crystal  space group  system  functional  remark  maximum zone-center phonon frequency (no LO-TO splitting) [1/cm]
AlGa2P2As  P-3m1  pressure: 6 GPa  r2SCAN  without LO-TO splitting  312
HfGe2Si3N8  R-3m  -  PET-OMat-S+D3(BJ) (machine-learned potential)  without LO-TO splitting  889
plumbous chloride  P21/m  (100) plane strained biaxially by +1%  PBEsol  without LO-TO splitting  189
TaSe2  R-3m  +3.38% shear strain between [1-100] and [11-20]  rev-vdW-DF2  without LO-TO splitting  260
trimanganese silicide  Pm-3m  fixed Mn3Ge cell  PBEsol  without LO-TO splitting  342
half-Heusler BiMgCu  -  -  PBEsol  without LO-TO splitting  195
Al3GaO6  Pc  +2% uniaxial strain along [010], other dimensions held  PBEsol  without LO-TO splitting  735
C2Cl4S2  P21/c  -  HSE06+D3(BJ)  without LO-TO splitting  886
Mg2ZnAs2  P3m1  -1.5% biaxial strain in the (0001) plane  PBEsol  without LO-TO splitting  310
AlIn2NSb2  P3m1  -  HSEsol  without LO-TO splitting  704
BeGeN2  I-42d  (100) plane strained biaxially by +0.8%  r2SCAN  without LO-TO splitting  776
AgH4WNS4  I-4  -  rVV10  without LO-TO splitting  3240
FeNi3Al4  P4/mmm  +2.4% biaxial strain in the (100) plane  HSE06  without LO-TO splitting  407
Zr4S5Se3  Pm  -  r2SCAN+D3(BJ)  without LO-TO splitting  334
BiAuSr  P63/mmc  -  optB88-vdW  without LO-TO splitting  130
Mo5Cu  Cmmm  fixed TiMo5 cell  EAM (force field)  without LO-TO splitting  265
Zr2HfBa3O9  P-3m1  strained +3.38% in shear between [0001] and [11-20]  MACE-MPA-0 (machine-learned potential)  without LO-TO splitting  752
CdLiCl3  Pm-3m  -  PBEsol  without LO-TO splitting  272
Li2Nb2Se3S  P3m1  +3% uniaxial strain along [11-20]  PET-OMAD-S+D3(BJ) (machine-learned potential)  without LO-TO splitting  408
Al4NAs2P  I-4  -  PET-OMAD-S (machine-learned potential)  without LO-TO splitting  572
antiperovskite Mg3NSb  -  -  PBEsol  without LO-TO splitting  453
L10 PtV  -  -2% strain applied along the [001] axis  PBEsol+D3(BJ)-ATM  without LO-TO splitting  257
PtIrMo4Nb2  Pmmm  -  PET-OMat-S (machine-learned potential)  without LO-TO splitting  333
MgBaSi  Pnma  -  r2SCAN  without LO-TO splitting  266